DFT results

Task: estimate the DFT-r2SCAN result for TiAl8 [I4/mmm, tetragonal].
Answer: D(E) averaged from about 0.2 eV below to about 0.2 eV above E_F 0.526 states/eV per atom

Q: What does DFT-r2SCAN give for Ca3Ag2Ge4(0 1 0) surface [C2/m, monoclinic] (d_slab = 6.5 Å)?
A: The D(E) averaged from about 0.2 eV below to about 0.2 eV above E_F is 0.400 states/eV per atom.

Q: What does DFT (LDA) give for Y5Ir2(0 0 1) surface [C2/c, monoclinic] (d_slab = 3.5 Å)?
A: The D(E) averaged from about 0.2 eV below to about 0.2 eV above E_F is 1.095 states/eV per atom.

Q: What does TM give for ordered Rb0.5K0.5PtO2(0 1 0) surface [Amm2, orthorhombic] (d_slab = 9.5 Å)?
A: The D(E) averaged from about 0.2 eV below to about 0.2 eV above E_F is 0.545 states/eV per atom.

Q: What does DFT-HSE06 give for RhCoCu2Al6(11-20) surface [P3m1, trigonal] (d_slab = 4.1 Å) (remark: doubtful)?
A: The D(E) averaged from about 0.2 eV below to about 0.2 eV above E_F is 0.357 states/eV per atom.

Q: What does r2SCAN+D3(BJ) give for Mg8Au3Sn2(0 1 0) surface [Cmmm, orthorhombic] (d_slab = 13.7 Å)?
A: The D(E) averaged from about 0.2 eV below to about 0.2 eV above E_F is 0.476 states/eV per atom.

Task: estimate the DFT-r2SCAN result for the (110) surface of Sc2NiAl [P4/mmm] (4.5 Å film).
Answer: D(E) averaged from about 0.2 eV below to about 0.2 eV above E_F 1.198 states/eV per atom

Q: What does DFT (LDA) give for Hf2AsP [R3m]?
A: The D(E) averaged from about 0.2 eV below to about 0.2 eV above E_F is 0.152 states/eV per atom and the average Fermi velocity is 3.739 10⁵ m/s.

Q: What does DFT-r2SCAN give for MgTbNi [Cmcm, orthorhombic]?
A: The D(E) averaged from about 0.2 eV below to about 0.2 eV above E_F is 1.942 states/eV per atom, the DOS spin polarization near E_F is -69.31 % and the maximum local spin moment is 6.054 μB.

Task: estimate the LDA (VWN) result for Ir8Cu(1 1 0) surface [I4/mmm, tetragonal] (d_slab = 11.4 Å).
Answer: D(E) averaged from about 0.2 eV below to about 0.2 eV above E_F 1.317 states/eV per atom

Task: estimate the DFT-PBEsol result for the (110) surface of ZnInSn [F-43m] (13.9 Å film) (remark: doubtful).
Answer: D(E) averaged from about 0.2 eV below to about 0.2 eV above E_F 0.473 states/eV per atom

Q: What does DFT-r2SCAN give for Pd2Cu2Sn(1 1 0) surface [C2/m, monoclinic] (d_slab = 10.1 Å) (remark: doubtful)?
A: The D(E) averaged from about 0.2 eV below to about 0.2 eV above E_F is 0.403 states/eV per atom.

Q: What does r2SCAN+D3(BJ)-ATM give for the (010) surface of TiRu3P2 [Pmc21] (13.6 Å film)?
A: The D(E) averaged from about 0.2 eV below to about 0.2 eV above E_F is 0.432 states/eV per atom.

Task: estimate the DFT-r2SCAN result for Ge3Te4 [R-3m] (remark: doubtful).
Answer: D(E) averaged from about 0.2 eV below to about 0.2 eV above E_F 0.494 states/eV per atom

Q: What does r2SCAN+D3(BJ)-ATM give for Pt4Ag(10-11) surface [R-3m, rhombohedral] (d_slab = 9.5 Å)?
A: The D(E) averaged from about 0.2 eV below to about 0.2 eV above E_F is 1.264 states/eV per atom.

Task: estimate the DFT (LDA) result for NiCuAl2(1 1 0) surface [Fm-3m, cubic] (d_slab = 4.1 Å).
Answer: D(E) averaged from about 0.2 eV below to about 0.2 eV above E_F 0.336 states/eV per atom

Task: estimate the DFT-HSE06 result for MgGdAg [P-62m] (remark: not the ground state).
Answer: D(E) averaged from about 0.2 eV below to about 0.2 eV above E_F 0.580 states/eV per atom, DOS spin polarization near E_F 12.41 % and maximum local spin moment 7.421 μB

Task: estimate the DFT-HSE06 result for the (100) surface of WPt2Ni [I4/mmm] (9.5 Å film).
Answer: D(E) averaged from about 0.2 eV below to about 0.2 eV above E_F 0.433 states/eV per atom

Task: estimate the DFT-r2SCAN result for Hf4CuZn(1 0 1) surface [P4/mcc, tetragonal] (d_slab = 5.9 Å).
Answer: D(E) averaged from about 0.2 eV below to about 0.2 eV above E_F 1.194 states/eV per atom

Q: What does WC give for LaCuNiGe2(1 0 0) surface [I-4m2, tetragonal] (d_slab = 6.3 Å) (remark: doubtful)?
A: The D(E) averaged from about 0.2 eV below to about 0.2 eV above E_F is 0.682 states/eV per atom.

Task: estimate the DFT-r2SCAN result for Ag4Sn [I4/m, tetragonal].
Answer: D(E) averaged from about 0.2 eV below to about 0.2 eV above E_F 0.249 states/eV per atom

Task: estimate the DFT-PBEsol result for SrMgTiPt2(1 0 0) surface [I-4m2, tetragonal] (d_slab = 8.5 Å).
Answer: D(E) averaged from about 0.2 eV below to about 0.2 eV above E_F 1.125 states/eV per atom

Task: estimate the DFT-r2SCAN result for BaVAs2O8(1 0 0) surface [C2/m, monoclinic] (d_slab = 12.3 Å).
Answer: D(E) averaged from about 0.2 eV below to about 0.2 eV above E_F 0.144 states/eV per atom, DOS spin polarization near E_F -99.13 % and maximum local spin moment 0.171 μB

Task: estimate the TM result for Sc6SiSe5(0 1 0) surface [C2/m, monoclinic] (d_slab = 17.2 Å).
Answer: D(E) averaged from about 0.2 eV below to about 0.2 eV above E_F 0.576 states/eV per atom